{"compound": "Ag2ZnGa", "space_group": "#44", "method": "r2SCAN", "states at the Fermi level [per eV per atom]": 0.25}
{"compound": "MgCoIn2", "space_group": "#63", "method": "r2SCAN", "states at the Fermi level [per eV per atom]": 0.29}
{"compound": "CaMg14Cu", "space_group": "#38", "method": "r2SCAN", "states at the Fermi level [per eV per atom]": 0.39}
{"compound": "Y4As3", "space_group": "#166", "method": "r2SCAN+rVV10", "states at the Fermi level [per eV per atom]": 0.38}
{"compound": "Fr2ScTe3", "space_group": "Cmcm", "method": "r2SCAN+rVV10", "states at the Fermi level [per eV per atom]": 0.092}
{"compound": "ZrSb", "space_group": "#194", "method": "r2SCAN+rVV10", "states at the Fermi level [per eV per atom]": 0.65}
{"compound": "ScNbZn6", "space_group": "#123", "method": "r2SCAN", "states at the Fermi level [per eV per atom]": 0.49}
{"compound": "CaAg4", "space_group": "#87", "method": "r2SCAN", "states at the Fermi level [per eV per atom]": 0.34}
{"compound": "NiGe2P3", "space_group": "#44", "method": "r2SCAN", "states at the Fermi level [per eV per atom]": 0.25}
{"compound": "Y5AgZn4", "space_group": "P4/mmm", "method": "r2SCAN", "states at the Fermi level [per eV per atom]": 0.87}
{"compound": "ScNi2Rh", "space_group": "#123", "method": "r2SCAN", "states at the Fermi level [per eV per atom]": 0.70}
{"compound": "LaY2Cu2", "space_group": "#127", "method": "r2SCAN", "states at the Fermi level [per eV per atom]": 1.20}
{"compound": "B2 ScAg", "space_group": "Pm-3m", "method": "r2SCAN", "states at the Fermi level [per eV per atom]": 0.68}
{"compound": "Am7O12", "space_group": "#148", "method": "r2SCAN", "states at the Fermi level [per eV per atom]": 0.39}
{"compound": "SrRu4Ge6", "space_group": "#121", "method": "r2SCAN", "states at the Fermi level [per eV per atom]": 0.30}
{"compound": "CaScRh", "space_group": "#129", "method": "r2SCAN", "states at the Fermi level [per eV per atom]": 0.45}